Calculated properties

With HSE06+D3(BJ), we obtain for ZrSn3S7Te (P3m1, #156) a calculated band gap Eg of 0.0 eV.